Calculated properties

Y3RhPd2Sn3 (P31m), Ge substituting for Sn, 1 in 9 / r2SCAN+SOC (remark: doubtful: it includes the strain energy of another functional's geometry) / energy of substitution 0.15 eV